First-principles data

Task: estimate the DFT-r2SCAN result for Hf2AuAl (P4/mmm).
Answer: average net Bader charge per Hf atom 0.99 e, average net Bader charge per Au atom -1.32 e and average net Bader charge per Al atom -0.66 e

Q: What does DFT-r2SCAN give for LaAgCdF6 (P4_2nm)?
A: The hole eff. mass (ab plane) is 5.5 m_0.